Relaxed structures from a DFT study of the aqueous cleavage of the Si-Si bond of Si(OH)3-Si(OH)3 (a cluster model of silicon) by HF2⁻; 3 further explicit waters

They can include metastable forms and fragments. Learned potentials proposed many of the starting structures.

The reactants' complex (2 F, 13 H, 9 O and 2 Si atoms, charge -1, singlet), relaxed in B3LYP-D4 in a continuum of water:
26
pbc="F F F"
O -1.915 2.4 1.548
Si -1.05 1.176 0.845
O -1.618 -0.121 1.672
O -1.457 1.039 -0.753
Si 1.281 1.482 1.05
O 2.032 0.072 1.425
O 1.68 2.558 2.24
O 1.877 2.195 -0.305
F 0.6 1.231 -2.346
F 1.656 -1.934 -0.146
O -1.8 -1.634 -1.628
O 0.704 -1.212 -2.272
O -0.72 -2.519 0.779
H -1.765 3.302 1.226
H -1.294 -1.02 1.406
H -0.73 1.182 -1.421
H 1.901 -0.716 0.823
H 1.567 2.28 3.161
H 1.47 1.88 -1.159
H 1.167 -1.504 -1.377
H -1.911 -0.702 -1.338
H -1.598 -2.11 -0.791
H -0.275 -1.444 -2.135
H 0.721 -0.168 -2.327
H -0.747 -3.315 1.329
H 0.225 -2.397 0.494

The products' complex (2 F, 13 H, 9 O and 2 Si atoms, charge -1, singlet), relaxed in B3LYP-D4 in a continuum of water:
26
pbc="F F F"
O 1.021 0.972 1.515
Si 0.131 -0.118 2.322
O -1.384 -0.243 1.749
O 0.825 -1.588 2.418
Si -0.503 -2.131 -1.094
O 0.949 -2.043 -0.33
O -1.689 -2.434 -0.001
O -0.836 -0.72 -1.866
F 2.366 0.068 -0.387
F 0.044 0.389 3.845
O -2.129 1.229 -0.279
O 1.171 0.877 -2.547
O -0.128 3.088 0.12
H 1.611 0.64 0.749
H -1.71 0.396 1.036
H -0.524 -3.276 -2.019
H 1.557 -1.245 -0.438
H -1.759 -1.781 0.731
H -0.089 -0.147 -2.21
H -1.49 1.98 -0.236
H -1.75 0.61 -0.941
H 0.946 -2.019 1.542
H 1.678 0.599 -3.324
H 1.733 0.637 -1.76
H -0.366 3.825 0.703
H 0.325 2.436 0.702

The reactants' complex (2 F, 13 H, 9 O and 2 Si atoms, charge -1, singlet), relaxed in B3LYP-D4 in a continuum of water:
26
pbc="F F F"
O 2.287 -1.261 0.52
Si 0.881 -0.81 -0.284
O 0.032 -2.185 -0.473
O 1.56 -0.247 -1.683
Si -0.29 0.904 0.823
O -1.156 1.753 -0.289
O -1.228 0.326 2.038
O 0.737 1.933 1.581
F -2.418 -2.013 -0.992
F 4.338 0.1 0.527
O -2.441 0.302 -2.146
O -3.281 -1.245 1.318
O 3.027 2.572 0.292
H 3.53 -0.475 0.534
H -0.961 -2.139 -0.686
H 1.027 0.334 -2.247
H -1.668 1.247 -0.98
H -1.996 -0.264 1.799
H 1.56 2.205 1.097
H 2.87 2.723 -0.653
H -2.489 -0.609 -1.738
H -3.362 0.574 -2.278
H -2.988 -1.597 0.428
H -3.36 -2.024 1.889
H 3.571 1.76 0.327
H 2.22 -1.862 1.278

An intermediate (2 F, 13 H, 9 O and 2 Si atoms, charge -1, singlet), relaxed in B3LYP-D4 in a continuum of water:
26
pbc="F F F"
O 2.173 -1.132 0.319
Si 0.452 -1.176 -0.198
O 0.246 -2.656 0.559
O 0.987 -1.094 -1.782
Si -0.263 0.772 0.905
O -0.706 1.923 -0.205
O -1.484 0.448 1.972
O 0.856 1.493 1.874
F -1.298 -1.337 -0.867
F 3.77 0.353 -0.585
O -2.173 0.816 -2.268
O -3.358 -1.257 0.876
O 2.978 2.631 0.607
H 3.036 -0.328 -0.176
H -0.656 -3.004 0.501
H 0.274 -1.074 -2.435
H -1.256 1.625 -0.969
H -2.205 -0.154 1.668
H 1.628 1.925 1.426
H 2.67 3.258 -0.065
H -1.999 -0.072 -1.889
H -3.129 0.947 -2.173
H -2.712 -1.463 0.167
H -3.475 -2.087 1.363
H 3.323 1.861 0.1
H 2.322 -1.22 1.272

An intermediate (2 F, 13 H, 9 O and 2 Si atoms, charge -1, singlet), relaxed in B3LYP-D4 in a continuum of water:
26
pbc="F F F"
O -1.604 0.474 -1.938
Si -1.627 -1.111 -1.587
O -0.136 -1.737 -1.403
O -2.554 -1.544 -0.332
Si 0.003 1.909 0.486
O 1.473 0.918 0.814
O -0.742 1.647 2.017
O 0.765 3.418 0.625
F -2.34 -1.799 -2.86
F 3.105 0.877 -0.873
O -1.742 -0.871 2.139
O 1.925 -0.68 -2.658
O 0.8 -1.653 1.249
H -0.05 -1.545 1.727
H 0.634 -1.326 -1.904
H -2.287 -1.29 0.593
H 1.268 -0.038 1.028
H -0.199 1.803 2.81
H 1.379 3.546 1.368
H 2.39 -0.069 -2.03
H -2.329 -1.029 2.893
H -1.467 0.083 2.184
H 2.31 0.907 -0.032
H 1.644 -0.118 -3.397
H 0.521 -1.831 0.324
H -1.139 1.058 -1.245
